Q: What does r²SCAN give for NaNiIO6 [P312]?
A: The volume is 12.2 Å³/atom.

Task: estimate the r2SCAN+rVV10 result for InAlS3 [Cmc21, #36].
Answer: formation energy -1.01 eV/atom

Q: What does r²SCAN give for BaIrO3 (barium iridate) [C2/c, #15]?
A: The vibrational free energy (50 K) is 51 meV/atom, the vibrational free energy (100 K) is 48 meV/atom, the vibrational free energy (200 K) is 34 meV/atom, the vibrational free energy (298 K) is 11 meV/atom, the vibrational free energy (600 K) is -98 meV/atom and the vibrational free energy (1000 K) is -300 meV/atom.

Q: What does HSE06 + SOC give for free carriers (electrons) in BaZn2Sb2 [Pnma, #62]?
A: The highest power factor over relaxation time (with a coefficient of at least 100 microvolt per K, 600 K) is 12 ×10¹⁰ W/(m K² s) and the highest power factor over relaxation time (with a coefficient of at least 100 microvolt per K, 900 K) is 23 ×10¹⁰ W/(m K² s).

Q: What does r²SCAN give for MgPtO3 [R3c, #161] (300 K)?
A: The frequency below which heat is carried in 100 nm grains (50%) is 113 cm-1 and the frequency below which heat is carried in 100 nm grains (90%) is 265 cm-1.

Q: What does r²SCAN give for α-zirconium sulfate?
A: The rms displacement at 298 K (Zr, a) is 0.068 Å, the rms displacement at 298 K (Zr, b) is 0.070 Å, the rms displacement at 298 K (Zr, c) is 0.071 Å, the rms displacement at 298 K (S, a) is 0.068 Å, the rms displacement at 298 K (S, b) is 0.073 Å and the rms displacement at 298 K (S, c) is 0.078 Å.

Task: estimate the r2SCAN + SOC result for electrons in kesterite Cu2ZnGeS4 [I-4] (remark: The undoped crystal's own electrons and holes change the coefficient by 10 μV/K or more up to 10¹⁸ per cm³ at 900 K, and the second set's often at heavier doping and lower temperature too. Those values hang on the gap, and on giving electrons and holes the same relaxation time. r2SCAN usually makes a gap too narrow. HSE06 gives these bands a gap of 1.91 eV).
Answer: Seebeck coefficient at 300 K (doping 1e+18 per cm³) -298 μV/K, Seebeck coefficient at 300 K (doping 1e+19 per cm³) -146 μV/K, Seebeck coefficient at 300 K (doping 1e+20 per cm³) -88 μV/K and Seebeck coefficient at 300 K (doping 1e+21 per cm³) -30 μV/K

Task: estimate the r2SCAN + SOC result for MgHg2S3 [Imm2, #44] (remark: The undoped crystal's own electrons and holes change the coefficient by 10 μV/K or more up to 10¹⁸ per cm³ at 900 K, and the second set's often at heavier doping and lower temperature too. Those values hang on the gap, and on giving electrons and holes the same relaxation time. r2SCAN usually makes a gap too narrow. HSE06 gives these bands a gap of 1.53 eV).
Answer: undoped carriers of each sign (600 K) 2.2e+15 per cm³ and undoped carriers of each sign (900 K) 1e+17 per cm³

Q: What does r²SCAN give for Nd3TaO7 [C2221] (at 600 K)?
A: The frequency below which heat is carried in 100 nm grains (50%) is 59 cm-1 and the frequency below which heat is carried in 100 nm grains (90%) is 281 cm-1.

Task: estimate the r²SCAN result for La3BeVS7 [P63, #173].
Answer: mean phonon frequency (La) 103 cm-1, mean phonon frequency (Be) 455 cm-1, mean phonon frequency (V) 206 cm-1 and mean phonon frequency (S) 227 cm-1

Task: estimate the r²SCAN result for Ge2ON2 [Imm2, #44] (300 K).
Answer: cubic forces at classical thermal displacements percent of harmonic 13, four phonon percent of heat carrying phonons scattering 5 and tunnelling percent of conductivity 0.00

Q: What does r2SCAN+rVV10 give for LaOI (lanthanum oxyiodide) [P4/nmm, #129] (300 K)?
A: The lattice thermal conductivity is 6.0 W/(m K), the isotopically pure lattice thermal conductivity is 6.0 W/(m K), the lattice thermal conductivity in 100 nm grains is 4.2 W/(m K), the lattice thermal diffusivity is 4.2 mm²/s, the isochoric heat capacity is 1.43 MJ/(m³ K) and the heat capacity weighted anharmonic linewidth percent of frequency is 1.5.

Q: What does r²SCAN give for Cs3B6H12S4Br [P63mc, #186]?
A: The strongest infrared line is 1084 cm-1, the strongest infrared line's intensity is 1212 km/mol, the total infrared intensity is 6870 km/mol and the highest polar longitudinal frequency is 2532 cm-1.

Q: What does r2SCAN+U give for AgMnPdO4 [Imma, #74]?
A: The vibrational free energy (50 K) is 63 meV/atom, the vibrational free energy (100 K) is 61 meV/atom, the vibrational free energy (200 K) is 51 meV/atom, the vibrational free energy (298 K) is 33 meV/atom, the vibrational free energy (600 K) is -57 meV/atom and the vibrational free energy (1000 K) is -233 meV/atom.

Q: What does r2SCAN + SOC give for free carriers (electrons) in melilite-type Ba2MgGe2O7?
A: The highest power factor over relaxation time (300 K) is 2.7 ×10¹⁰ W/(m K² s), the highest power factor over relaxation time (600 K) is 7.4 ×10¹⁰ W/(m K² s) and the highest power factor over relaxation time (900 K) is 13 ×10¹⁰ W/(m K² s).

Task: estimate the r2SCAN + SOC result for BeGeAs2 [I-42d] (remark: The undoped crystal's own electrons and holes change the coefficient by 10 μV/K or more up to 10¹⁸ per cm³ at 900 K, and the second set's often at heavier doping and lower temperature too. Those values hang on the gap, and on giving electrons and holes the same relaxation time. r2SCAN usually makes a gap too narrow. HSE06 gives these bands a gap of 1.19 eV).
Answer: undoped Seebeck coefficient (a, 600 K) -23 μV/K, undoped Seebeck coefficient (a, 900 K) -2 μV/K, undoped Seebeck coefficient (c, 600 K) 267 μV/K and undoped Seebeck coefficient (c, 900 K) 195 μV/K